Computed values

* single indium atom on the (211) face of tungsten: transition-state theory on PBEsol (remark: the same calculation in r2SCAN+rVV10 missed its lab check on barriers) per-path rate constant for hopping in the direction with the second-lowest barrier at 25 °C 5.3e-09 s⁻¹, per-path rate constant for hopping in the direction with the second-lowest barrier at 100 °C 8.4e-05 s⁻¹, per-path rate constant for hopping in the direction with the second-lowest barrier at 250 °C 5.2 s⁻¹, per-path rate constant for hopping in the direction with the second-lowest barrier at 400 °C 2300 s⁻¹
* a single Pd adatom on Ru(10-10): transition-state theory on PBEsol (remark: the same calculation in r2SCAN+rVV10 missed its lab check on barriers) per-path rate constant for hopping in the direction with the second-lowest barrier at 25 °C 5.7e-09 s⁻¹, per-path rate constant for hopping in the direction with the second-lowest barrier at 100 °C 7.7e-05 s⁻¹, per-path rate constant for hopping in the direction with the second-lowest barrier at 250 °C 4.0 s⁻¹, per-path rate constant for hopping in the direction with the second-lowest barrier at 400 °C 1600 s⁻¹
* isolated H adatom on the bare InAs(110) surface: transition-state theory on r2SCAN+rVV10 (remark: this method missed its lab check on barriers; the search for paths was incomplete; the program warned about an electronic state) per-path rate constant for hopping in the direction with the second-lowest barrier at 25 °C 6.4e-06 s⁻¹, per-path rate constant for hopping in the direction with the second-lowest barrier at 100 °C 0.032 s⁻¹, per-path rate constant for hopping in the direction with the second-lowest barrier at 250 °C 580 s⁻¹, per-path rate constant for hopping in the direction with the second-lowest barrier at 400 °C 140000 s⁻¹